HSE06 gives baylissite (K2Mg(CO3)2·4H2O) a calculated least direct gap of 6.81 eV and a calculated band gap with spin-orbit coupling of 6.79 eV.
r²SCAN predicts that FePd8Cu2 (space group C2/m) has a shear modulus of 56.9 GPa, a Young's modulus of 154 GPa, a Poisson ratio of 0.36, a density of 11 g/cm³, a hydrostatic bulk modulus of 180 GPa and a universal anisotropy index of 1.6.